Simulation summary

Within r2SCAN+rVV10, SiCl₄ adsorbed at the bare (110) facet of InAs (associative (non-dissociative) adsorption at 0.64 nm⁻²) (remark: at best metastable, as a reacted form is lower in r2SCAN+rVV10) is found to have a shortest nonbonded Cl···In distance between adsorbate Cl and surface In of 3.22 Å and a largest adsorption-induced change in Si-Cl bond length of 0.016 Å.